{"compound": "Zr2TiGeO8", "space_group": "C2/m", "system": "neutral missing Zr atom (VZr), 36-atom cell", "method": "r2SCAN+rVV10", "net spin moment of the cell [μB]": 4, "largest spin moment on one atom [μB]": 0.612}
{"compound": "Ta3Nb", "space_group": "P4/mmm", "system": "neutral missing Ta atom (VTa) (next to 4 Nb and 4 Ta), 32-atom cell, Ta-rich", "method": "PET-OMat-S (machine-learned potential)", "formation energy [eV]": 2.48}
{"compound": "CaPt3B", "space_group": "P-6m2", "system": "C-for-B substitution (CB), 1 in 6", "method": "DFT-r2SCAN", "density of states within about 0.4 eV of the Fermi level [states/eV per atom]": 0.237}
{"compound": "Ge5Si3C6", "space_group": "Cm", "system": "As-for-Si substitution (AsSi) (site 3 of 3), 1 in 9", "method": "DFT-PBEsol", "substitution energy [eV]": 2.01}
{"compound": "Ta5Ru", "space_group": "C2/m", "system": "(100) surface, 19.4 Å film", "method": "DFT-PBEsol", "work function [eV]": 4.11}
{"compound": "Ta4BP", "space_group": "I422", "method": "DFT-HSE06", "remark": "doubtful: it includes the strain energy of another functional's geometry", "energy of mixing from Ta2B and Ta2P in the I4/mcm structure [meV/atom]": -33.66}
{"compound": "BaSr4Ca8 (010) surface", "space_group": "C2/m", "system": "8.5 Å film", "method": "DFT-r2SCAN", "calculated band gap [eV]": 0.00}
{"compound": "Sr3SeS2", "space_group": "P-3m1", "method": "DFT-HSE06", "remark": "doubtful", "electron effective mass [electron masses]": 0.40}
{"compound": "Fe2CoNiPt2", "space_group": "Amm2", "method": "PBEsol+DMFT", "calculated band gap [eV]": 0.00}
{"compound": "Mn3Al9Si", "space_group": "P6_3/mmc", "system": "Pb-for-Al substitution (PbAl) (13-fold site), 1 in 18", "method": "DFT-r2SCAN", "remark": "doubtful", "net spin moment of the cell [μB]": 10.94}
{"compound": "Mg2ZnCdS3Se", "space_group": "Amm2", "method": "rSCAN", "formation energy [eV per atom]": -1.20}
{"compound": "CuGa5O8", "space_group": "F-43m", "system": "neutral missing Ga atom (VGa) (6-fold site), 28-atom cell", "method": "DFT-r2SCAN", "mean outward shift of the defect site's first shell of neighbours [Å]": 0.180, "largest shift of a host atom [Å]": 0.272}